Calculated properties

## Al0.3125Ga0.6875N/Al0.5Ga0.5N heterojunction grown on GaN(0001)
HSE06 with spin–orbit coupling results
remark: this method failed a lab check: barrier for holes
hole barrier from Al0.3125Ga0.6875N into Al0.5Ga0.5N: 0.093 eV